A15 Cr$_3$Ge by r2SCAN+rVV10 => electronic density of states near the Fermi level (within about 0.4 eV) 0.713 states/eV per atom
Zr$_2$Ge [I4/mcm] by PBEsol => K$_0$ 130 GPa
GeBiSe [C2/m] by r2SCAN+D3(BJ) => volume per atom 30 Å³/atom
HfTiZnN [P2/m], 1/1 SL by PBEsol => electronic density of states near the Fermi level (within about 0.4 eV) 0.508 states/eV per atom
NbAlCo4 [Pmma], 2 + 2 superlattice by PBEsol => calculated electronic band gap 0.0 eV
Ca$_6$Sn$_2$O [P$\bar{3}$m1] by SOGGA => volume per atom 26 Å³/atom
WV$_2$Re$_2$Al [Imm2], 1/1 SL by PBEsol+DMFT => largest long-lived d-shell local moment in the paramagnetic state 0.137 μB, max. instantaneous d moment 1.791 μB, quasi-particle mass in units of the bare band mass 1.119
NbIr3 [P63/mmc] by rSCAN => electronic density of states near the Fermi level (within about 0.4 eV) 0.397 states/eV per atom
rock-salt InAs by LDA+SOC => electronic density of states near the Fermi level (within about 0.4 eV) 0.526 states/eV per atom
SrSe$_2$Te [P$\bar{4}$2$_1$m] by HSE06 => ρ 5.592 g/cm3, mean nearest-neighbour (NN) spacing 2.768 Å, a-axis lattice constant 7.395 Å, c-axis lattice parameter 4.052 Å, Sr–neighbour distance averaged over the 14 closest atoms 3.560 Å
Cu4Ge2TeSSe4 [Cm], 2/2 SL by r2SCAN => median energy of optical transitions 2.391 eV
BaCa$_2$Zn$_2$In$_2$ [R$\bar{3}$m] by PET-MAD-S 1.6 (machine-learned potential) => G$_{Hill}$ 20.57 GPa, Hill Young's modulus E$_H$ 50.81 GPa, c$_{11}$ 73.94 GPa, c$_{12}$ 20.59 GPa, c$_{13}$ 17.25 GPa, c$_{33}$ 41.42 GPa
ScHBr$_2$ [P6$_3$/mmc] by HSE06+BSE => exciton binding energy (lowest direct state) 0.518 eV, energy of the lowest optically active exciton 3.208 eV, n at 589 nm including e–h interaction 2.567
ZrWSe$_4$ [R3m], 1/1 SL by rVV10 => volume per atom 23 Å³/atom
MgAsP [I2$_1$2$_1$2$_1$], 1/1 SL by r2SCAN => hole conductivity effective mass (directional harmonic mean) 0.341 m_0, G$_{Hill}$ 23.00 GPa, Hill Young's modulus E$_H$ 59.02 GPa, Poisson's ratio (Hill) 0.283, longitudinal wave velocity of the polycrystalline aggregate 4.895 km s⁻¹, transverse acoustic velocity v$_T$ in polycrystalline form 2.693 km s⁻¹
YGaSi$_2$ [P4/mmm] by RPA@r2SCAN => ΔH$_f$ -0.3 eV atom⁻¹